First-principles data

Formula  System  Method  Remark  Result
w-AlN:Y with Y at 16.7% of cation sites  (0001) film, in-plane biaxial strain -3%, a single quasi-random Al₄₀Y₈N₄₈ configuration  r2SCAN+rVV10  -  V per cation 22.00 Å³; ratio of the c to the a lattice parameter 1.661; mean wurtzite u value 0.3758; σ_in-plane, mean (+ tensile, − compressive) -11.8 GPa
the reaction MoO2NCl* → MoO2Cl* + N* on Mo/N-terminated β-Mo2N(001)  -  rev-vdW-DF2  -  Mo-N separation at the saddle point for the dissociating bond 3.22 angstrom; imaginary frequency of the transition state (magnitude, rigid slab) 162 cm-1; Bader charge on the adsorbate in the transition state (net) -1.96 e; ΔE_ZPE‡ for the forward reaction -0.02 eV
hydrogen-passivated Si₀.₅Ge₀.₅(100)-(2×1) surface with a single H on every dimer atom  reaction Ge-H* + PH3 → Ge-PH2* + H2, 1.22 nm² surface unit cell  optB88-vdW//r2SCAN+rVV10  r2SCAN+rVV10 missed its lab check on barriers; one random arrangement of the alloy  activation barrier from the adsorbed state 2.00 eV; E_TS relative to the separated reactants 1.72 eV
amorphous indium gallium zinc oxide with an atomic ratio of In:Ga:Zn = 1:1:2  O atom (of a hydroxyl; neighbours Ga at 1.90 Å (which has 4 O), Zn at 2.07 Å (5 O); H at 0.978 Å; 0.98 Å from the defect) at interstitial H (charge +1; as a hydroxyl; nearest metals Ga at 2.4 Å, Zn at 2.6 Å, Zn at 2.8 Å, Ga at 2.8 Å and In at 3.0 Å)  DFT (r2SCAN)  such values missed their lab check; a learned potential made the glass  ¹⁷O C_Q -5.66 MHz; quadrupole asymmetry parameter η 0.82
individual ruthenium atom on a bare (010)-oriented alpha-MoO₃ substrate  no chemical reaction with the support  HSE06+D3(BJ)//r2SCAN+rVV10  the same calculation in r2SCAN+rVV10 missed its lab check; the program warned about an electronic state  adatom adsorption energy vs. free atom, sign chosen so that positive means bound 3.22 eV
the gas-phase dissociative ionization e⁻ + GeMeBr2 → GeMeBr⁺ + Br + 2 e⁻  -  CCSD(T)//ωB97X-D3(BJ)  not checked against measurements  thermochemical onset at 0 K 10.71 eV
SiClCH₃ adsorbed on the Si-terminated CoSi₂(111) surface  -  optB88-vdW//rev-vdW-DF2  the same calculation in rev-vdW-DF2 missed its lab check  E_form using CH₄, SiH₄, HCl and H₂ gases as references -1.47 eV
reaction Ti(CH3CH(CH3)OH)(CH3CH(CH3)O)2(NH)* → Ti(CH3CH(CH3)O)2(NH)* + CH3CH(CH3)OH* on N/Ti-terminated TiN(100)  -  rev-vdW-DF2  this method puts whole depositions too far uphill  reaction energy with each species adsorbed separately 0.44 eV